Calculated properties

Task: estimate the HSE result for AgNiTi4 (P4/mmm).
Answer: bulk modulus 134 GPa

Q: What does HSE give for La3In2Ga (P-3m1)?
A: The bulk modulus is 53 GPa.

Task: estimate the r²SCAN result for LiMgPtSb (F-43m).
Answer: bulk modulus 94 GPa

Q: What does GGA-PBEsol give for Ge4Pd (P3_121)?
A: The bulk modulus is 93 GPa.

Task: estimate the GGA-PBEsol result for AgLiNa2O2 (I4/mmm).
Answer: bulk modulus 50 GPa

Q: What does LDA give for titanium diselenide (R-3m)?
A: The bulk modulus is 44 GPa.

Task: estimate the GGA-PBEsol result for CoIrSi4 (P4/mmm).
Answer: bulk modulus 186 GPa

Q: What does SevenNet-l3i5 (machine-learned potential) give for Mg2ZnAl (P63/mmc)?
A: The bulk modulus is 43 GPa.

Q: What does r²SCAN give for AlGa2InP4 (I-4)?
A: The bulk modulus is 84 GPa.

Task: estimate the GGA-PBEsol result for BaLa5Se8 (I-4) (on the lattice of BaLa5S8).
Answer: bulk modulus 109 GPa

Task: estimate the PET-MAD-S 1.6 (machine-learned potential) result for Ba2BrIN6 (Pm).
Answer: bulk modulus 32 GPa

Q: What does GGA-PBEsol give for CsGd4Rb3Se8 (R-3m)?
A: The bulk modulus is 38 GPa.

Q: What does PET-MAD-S 1.6 (machine-learned potential) give for AlAsIn6P2Sb4 (Cm)?
A: The bulk modulus is 51 GPa.

Task: estimate the r²SCAN result for CdIn4La4Li3Mg4 (P-43m).
Answer: bulk modulus 44 GPa

Task: estimate the EAM (force field) result for PtPd3 (Cmmm).
Answer: bulk modulus 240 GPa

Task: estimate the r²SCAN result for Hf5Al4 (P63/mcm).
Answer: bulk modulus 116 GPa